Simulation summary

With hybrid DFT (HSE06), we obtain for a Ga dangling bond (backed by three N) with Si in place of the Ga near the interface of SiO2 on the polar faces of GaN (0.7 Å into the GaN from interface 1, the Ga face, (0001), of GaN against SiO2) (remark: one site in one model; this method missed its lab check) a defect transition level (+2/+1) above E$_{V}$ of GaN of 1.94 eV and a defect transition level (+1/0) above E$_{V}$ of GaN of 2.88 eV. Calculations on V_O near the Al$_{2}$O$_{3}$/GaN(0001) interface (4.8 Å into the amorphous Al2O3 from interface 1, the Ga face, (0001), of GaN against Al2O3, at a site bonded to 3 Al) with TASK (remark: one site in one model; a metastable level in HSE06; not converged with the cell's size; the same calculation in HSE06 missed its lab check) yield a defect transition level (+1/0) above E$_{V}$ of GaN of 1.34 eV.